At the dielectric-dependent r2SCAN hybrid on r2SCAN geometries level, C on As's site at the Al core of the 90° Shockley partial in aluminum arsenide AlAs (space group F-43m) (Burgers vector 1/6⟨112⟩, line along ⟨110⟩, glide plane (111), core structure: glide set, with the double-period reconstruction, one defect per 16.1 Å of line) (remark: the same calculation in r2SCAN missed its lab check in Si; includes the potential of a charged line, which depends on the cell) shows an Eb to the dislocation (Eb > 0 attractive), EF at midgap, q_core = +1, q_bulk = -1 of 0.73 eV.
At the DFT (r2SCAN) level, cleavage on the (11-20) plane of CSi (space group P6_3mc) (4H, cleaved between atomic layers 1.54 Å apart, both surfaces terminated by Si and C) (remark: not checked against measurements) shows an ideal work of separation to form two surfaces relaxed with (1×1) periodicity of 6.09 J m⁻², an unrelaxed work of separation (both surfaces combined) of 7.66 J m⁻², a σ_max of the rigid traction–separation curve of 58.1 GPa, a crack opening at the maximum of the traction–separation curve of 0.56 Å and an ideal work of separation per severed bond (no relaxation) of 3.21 eV.
At the DFT (r2SCAN) level, an O atom (bonded to 1 In, 1 Ga and 2 Zn; to 1 Ga and 2 Zn without the defect; 3.84 Å from the defect) at an O vacancy (charge +2; the missing O was bonded to 1 Ga and 3 Zn; nearest metals Zn at 1.7 Å, Ga at 2.3 Å, Ga at 2.6 Å, Zn at 2.8 Å and Zn at 2.8 Å) in amorphous multicomponent oxide with In, Ga and Zn cations in a mole ratio of 1:3:6 (remark: such values missed their lab check; a learned potential made the glass; includes a lasting rearrangement of the glass) shows an electric quadrupole coupling constant C_Q of the O-17 nucleus of 2.04 MHz and a quadrupolar asymmetry of 0.35.
At the CCSD(T)//ωB97X-D3(BJ) level, the gas-phase dissociative ionization e⁻ + SiPhF3 → SiF3⁺ + Ph + 2 e⁻ (remark: not checked against measurements) shows an Eth (thermochemical, 0 K) of 13.82 eV.
At the RPBE on rescaled r2SCAN geometries level, O trapped at a vacancy of Ta in tantalum carbide Ta2C (space group P-3m1) (O with 5 Ta and 1 C neighbors, host C shifted to off-lattice positions) (remark: not checked against measurements) shows a binding energy Eb between the vacancy and the O interstitial (zero-point vibrations omitted, positive if binding is favourable) of 1.50 eV and a trapping energy of interstitial oxygen at the vacancy (positive if trapping is favourable, including r2SCAN zero-point energy) of 1.54 eV.
At the ωB97X-D3(BJ) level, the protonolysis reaction Zr(NH2)3Cl(g) + NH3(g) → Zr(NH2)4(g) + HCl(g) shows a ΔS of reaction at 1 bar and 298 K of 4.8 J/(mol K) and a zero-point energy difference (products minus reactants) of -13.2 kJ mol⁻¹.
At the DFT (r2SCAN) level, the complex formed by a boron vacancy defect and carbon replacing arsenic in zincblende AsB (charge -1, C3v symmetry, local vibrational mode: the highest of 5, 2-fold degenerate) (remark: the ground state's spin is unsure; another spin is lower in r2SCAN) shows a Δω_harm (¹²C→¹³C at defect C) of -20.4 cm-1.
At the r2SCAN+rVV10 level, zinc blende Al0.67Sc0.33N with C on 2.08% of the anion sites and O on 2.08% of the anion sites (fully relaxed, single Al32Sc16CN46O SQS) (remark: not checked against measurements) shows a relative energy (wurtzite phase = 0) of 111.4 meV per formula unit.
According to RPBE//rev-vdW-DF2, the reaction Ir(Me-amd)(CO)2* → Ir(CO)2* + Me-amd* on Ir(111) precovered with 7.4 O per nm² (1.61 nm² cell, Me-amd: N,N'-dimethylacetamidinate) (remark: DFT didn't follow the whole path; the reactant is unbound in this method, so this means little) has a barrier height from the adsorbed reactant to the transition state of 0.62 eV.
At the DFT (r2SCAN) level, N-decorated O vacancy near the interface of amorphous HfO2 on amorphous InGaZn4O7 (2.7 Å deep in a-InGaZn4O7, measured from interface 1) (remark: one site in one model; shallow levels aren't counted; the passivant doesn't stay bonded at the defect; the defect moves or rebonds away from this site; includes a wider rearrangement of the stack; a more oxidized form may be more stable; its depth differs with its charge) shows a q(EF = E_VBM), a-InGaZn4O7 of 5 e.
At the r2SCAN on HSE06 geometries level, the complex formed by a nitrogen vacancy defect and indium replacing gallium in alpha-GaN (charge 0, spin 1/2, about Cs symmetry, nucleus: Ga with 4 N at 1.93 to 1.95 Å, 3.14 Å from the atom with the most spin) shows a CQ(⁶⁹Ga) of 3.03 MHz and a Voronoi spin population of the atom of 0.012 electrons.
According to DD-r2SCAN, vanadium replacing lanthanum in hexagonal La2O3 (space group P-3m1) (total magnetic moment 3 μB for q = -1 and 4 μB for q = -2, metastable configuration at q = -1) (remark: it has rearranged away from the named sites) has an E(-2/-1) - E_VBM of 5.23 eV and an E_CBM - E(-2/-1) of 0.80 eV.
At the RPBE//r2SCAN+rVV10 level, the reaction O-H* + Zr(NMe2)4 → O-Zr(NMe2)3* + HNMe2 (first ligand exchange) on hydroxylated anatase TiO2(001), with 4.7 terminal OH per nm² (1.28 nm² cell) (remark: not checked against measurements; other bonds change too) shows a reaction energy from separated reactants to separated products of -1.41 eV, an E(adsorbed products) − E(separated reactants), before desorption of -1.26 eV and an E_des (product) of -0.14 eV.
At the PBE0-D3(BJ)/SMD//B3LYP-D4 with no outer waters level, the aqueous conversion of [Sn(NH3)(H2O)4]²⁺ (roughly square pyramidal, singlet) to [Sn(NH3)(H2O)5]²⁺ (pentagonal pyramidal, singlet) (liquid water as the balancing species) (remark: not checked against measurements) shows a standard Gibbs free energy change at 25 °C of 6.2 kJ mol⁻¹.
According to DD-r2SCAN, a boron-on-nitrogen antisite defect in c-BN (N↑ − N↓ equivalent to 0 μB at q = +4 and 1 μB at q = +3) (remark: one charge is never the lowest (negative U); an unsure charge correction; such values missed their lab check) has a vertical luminescence energy for conduction-band electron capture, initial defect charge +4 of 3.76 eV and a vertical photoionization energy for hole emission from charge state +4 of 2.92 eV.
At the hybrid DFT (HSE06) level, C in place of Si close to the boundary between the Al2O3 film and the 4H-SiC(0001) substrate (1.0 Å into 4H-SiC from interface 1, the Si face (0001) against Al2O3, site bonded to 3 C + 1 O) (remark: one site in one model; includes a wider rearrangement of the stack; not converged with the cell's size; an unsure charge correction; this method missed its lab check) shows a disproportionation energy U_eff for 2 D^q → D^(q+1) + D^(q−1), q = -1 of -2.13 eV.